{"formula": "tetragonal NbAg2LiSe4", "sg": "P-42m", "xc": "MS-B86bl", "E_f [eV per atom]": -0.64}
{"formula": "orthorhombic SnSe", "sg": "Imm2", "xc": "r2SCAN+rVV10", "E_f [eV per atom]": -0.43, "expt.": "SnSe (Pnma): formation enthalpy = -0.472 eV/atom"}
{"formula": "trigonal Pd2YCaAs2", "sg": "P-3m1", "xc": "optB88-vdW", "E_f [eV per atom]": -1.11}
{"formula": "tetragonal Sn2InAg4Sb", "sg": "I4/mmm", "xc": "vdW-DF2", "E_f [eV per atom]": 0.11}
{"formula": "TiMnRu2", "sg": "P4/mmm", "xc": "GGA-PBEsol", "E_f [eV per atom]": -0.34}
{"formula": "orthorhombic InBiBa2S5", "sg": "Cmc21", "xc": "PET-OMat-S (machine-learned potential)", "E_f [eV per atom]": -1.26}
{"formula": "tetragonal RhCs2Cl2Br4", "sg": "I4/mmm", "xc": "SevenNet-0 (machine-learned potential)", "E_f [eV per atom]": -1.26}
{"formula": "tetragonal Co2CrGe", "sg": "P4/mmm", "xc": "r²SCAN", "E_f [eV per atom]": -0.03}